otherwise bare Si(001)-(2×1) strained +3.0% in plane, reaction SiH2Cl* → SiH2* + Cl* (decomposition of an adsorbed fragment; the group's Cl moves to a surface Si atom that is three or more bonds from its site, and its Si atom bonds to a surface Si atom that is two bonds from its site) at the two atoms of one dimer (Si-SiH2Cl and Si-Cl), periodic surface cell, 2.51 nm²; transition-state theory on RPBE//r2SCAN+rVV10 (remark: r2SCAN+rVV10 missed its lab check on barriers; a bare dimer is flat rather than buckled in some state; on this stretched face a flat dimer may be lower; the path was followed in a higher electronic state); log10 of the rate coefficient in s⁻¹ for the barrier crossing out of an intermediate at 400 °C 5.1; log10 of the rate coefficient in s⁻¹ for the barrier crossing out of an intermediate at 600 °C 6.7; log10 of the rate coefficient in s⁻¹ for the barrier crossing out of an intermediate at 800 °C 7.7; log10 of the rate coefficient in s⁻¹ for the barrier crossing out of an intermediate at 1000 °C 8.4